We ran HSE06 on r²SCAN geometries on an O atom (bonded to 1 In, 1 Ga and 1 Zn; to 1 In, 2 Ga and 1 Zn without the defect; 3.14 Å from the defect) at an O vacancy (charge +2; the missing O was bonded to 1 In and 2 Zn; nearest metals Zn at 1.9 Å, Zn at 2.3 Å, In at 2.4 Å, Zn at 3.3 Å and In at 3.3 Å) in a-InGaZnO4 obtained at a quenching rate of 270 K ps⁻¹ (remark: such values missed their lab check; a learned potential made the glass) and found that its ¹⁷O quadrupole coupling C_Q (eQV_zz/h) is 3.19 MHz. When an O atom (bonded to 3 Ga; 3.16 Å from the defect) at an O vacancy holding two H (charge +2; as one H on metal and a hydroxyl; the missing O was bonded to 3 Ga; nearest metals Ga at 1.6 Å, Ga at 2.0 Å, Ga at 2.7 Å, Ga at 3.4 Å and Ga at 3.4 Å) in amorphous Ga-Zn mixed oxide with a molar Ga-to-Zn ratio of 2:1 is calculated with HSE06 on r²SCAN geometries (remark: such values missed their lab check; a learned potential made the glass; includes a lasting rearrangement of the glass), the ¹⁷O quadrupole coupling C_Q (eQV_zz/h) is 5.63 MHz. We ran LAK on r²SCAN geometries on an O atom (neighbours Ga at 1.85 Å (which has 4 O), In at 2.14 Å (4 O), Zn at 2.14 Å (4 O), Zn at 2.16 Å (5 O); 2.4 Å from the defect) at an O vacancy (charge +2; the missing O was bonded to 1 In, 1 Ga and 2 Zn; nearest metals In at 2.4 Å, Zn at 2.5 Å, Zn at 2.8 Å, Ga at 3.0 Å and Ga at 3.3 Å) in amorphous In-Ga-Zn oxide (In:Ga:Zn = 1:3:2) (remark: such values missed their lab check; a learned potential made the glass) and found that its ¹⁷O quadrupole coupling C_Q (eQV_zz/h) is 2.71 MHz and its ηQ is 0.51. When an O atom (bonded to 3 In and 1 Ga; 3.70 Å from the defect) at an O vacancy holding two H (charge 0; as two H on metals; the missing O was bonded to 1 In and 2 Ga; nearest metals Ga at 1.8 Å, In at 2.2 Å, Ga at 2.5 Å, Ga at 2.9 Å and Ga at 3.5 Å) in amorphous In-Ga mixed oxide with a molar In-to-Ga ratio of 3:1 is calculated with LAK on r²SCAN geometries (remark: such values missed their lab check; a learned potential made the glass), the ¹⁷O quadrupole coupling C_Q (eQV_zz/h) is -2.42 MHz.